First-principles data

According to DFT (LDA), rhombohedral SrZrN2 [R-3m, #166] (-1.6% biaxial strain in the (0001) plane) (remark: doubtful: the gap is so narrow that the bands may be crossed or inverted) has a calculated lowest direct bandgap of 0.543 eV.